| compound | system | method | remark | electron barrier (interface that the polarization points away from) [eV] | electron barrier (interface that the polarization points toward) [eV] | hole barrier (interface that the polarization points away from) [eV] | hole barrier (interface that the polarization points toward) [eV] |
|---|---|---|---|---|---|---|---|
| (0001)-oriented wurtzite-type GaN between Mo-terminated MoN(0001) electrodes at zero bias | 8 cation planes thick, NiAs-type MoN strained to fit the film, single domain | RPBE on r2SCAN+rVV10 geometries | the same calculation in HSE06 missed its lab check; an interface reacted; carriers spilled into the film in r2SCAN+rVV10, so barriers and fields reflect a pinned band edge, not the interface; in GaN, electron barriers came out too high and hole barriers too low | -0.29 | 0.26 | 2.28 | 1.73 |